Calculated properties

Crystal  Space group  Theory  Result
orthorhombic Sc7 Sn2 Te2  Imm2  r²SCAN  calculated density 5.027 g cm⁻³; avg. NN distance rNN 2.911 Å; lattice parameter a 4.203 Å; b-axis length 14.02 Å; c 9.053 Å; average distance from Sn to its 9 nearest neighbors 3.007 Å
trigonal Pb1 Sr5 Te6  P-31m  r²SCAN  calculated density 5.163 g cm⁻³; avg. NN distance rNN 3.352 Å; lattice parameter a 8.064 Å; c 8.056 Å; average distance from Sr to its 6 nearest neighbors 3.362 Å; average distance from Pb to its 6 nearest neighbors 3.344 Å
orthorhombic Co1 Ge2 Mo2 Ni1  Pmc21  r²SCAN  calculated density 9.433 g cm⁻³; avg. NN distance rNN 2.409 Å; lattice parameter a 3.629 Å; b-axis length 7.146 Å; c 6.174 Å; average distance from Co to its 4 nearest neighbors 2.321 Å
TiNbCo2Cu  Pmc21  r²SCAN  calculated density 7.969 g cm⁻³; avg. NN distance rNN 2.436 Å; lattice parameter a 2.931 Å; b-axis length 6.751 Å; c 6.787 Å; average distance from Ti to its 6 nearest neighbors 2.469 Å
orthorhombic Al8 Cu2 Ni2 Ru3 W1  Fmmm  r²SCAN  calculated density 7.473 g cm⁻³; avg. NN distance rNN 2.545 Å; lattice parameter a 6.206 Å; b-axis length 11.33 Å; c 11.97 Å; average distance from Ru to its 14 nearest neighbors 2.749 Å
monoclinic Ge1 Ir8 Si3  Pm  r²SCAN  calculated density 17.18 g cm⁻³; avg. NN distance rNN 2.438 Å; lattice parameter a 5.313 Å; b-axis length 4.002 Å; c 7.705 Å; conventional-cell β 90.00 degrees
monoclinic Ag1 Au5 Hg1 Pd2  Cm  r²SCAN  calculated density 16.09 g cm⁻³; avg. NN distance rNN 2.825 Å; lattice parameter a 9.216 Å; b-axis length 4.145 Å; c 8.623 Å; conventional-cell β 109.3 degrees
monoclinic Ag2 Ca2 Cl1 I1 Te2  C2/m  r2SCAN+D3(BJ)  calculated density 4.950 g cm⁻³; avg. NN distance rNN 2.855 Å; lattice parameter a 27.89 Å; b-axis length 4.486 Å; c 7.727 Å; conventional-cell β 98.09 degrees
monoclinic B1 C3 V2 W2  Cm  r²SCAN  calculated density 11.22 g cm⁻³; avg. NN distance rNN 2.002 Å; lattice parameter a 6.083 Å; b-axis length 6.413 Å; c 4.213 Å; conventional-cell β 111.6 degrees
rhombohedral Nb1 Ta5  R-3m  r²SCAN  calculated density 14.88 g cm⁻³; avg. NN distance rNN 2.829 Å; lattice parameter a 5.448 Å; c 12.99 Å; average distance from Nb to its 6 nearest neighbors 2.676 Å; average distance from Ta to its 6 nearest neighbors 2.886 Å
monoclinic B4 Ta1 W3  Cm  r²SCAN  calculated density 15.23 g cm⁻³; avg. NN distance rNN 2.100 Å; lattice parameter a 6.394 Å; b-axis length 6.208 Å; c 4.552 Å; conventional-cell β 110.6 degrees
monoclinic Al3 Mo2 O12 W1  C2/m  r²SCAN  calculated density 5.984 g cm⁻³; avg. NN distance rNN 1.882 Å; lattice parameter a 8.523 Å; b-axis length 6.641 Å; c 6.940 Å; conventional-cell β 113.6 degrees